Calculated properties

Task: estimate the rev-vdW-DF2 result for gray As (space group R-3m) ((0001) biaxial strain, ε = +1.2%) (remark: without LO-TO splitting).
Answer: top optical phonon 231 cm⁻¹
In the lab, unstrained As (A7, R-3m) shows a highest zone-centre phonon of 257 cm⁻¹ (A1g mode, approximate, Raman spectroscopy).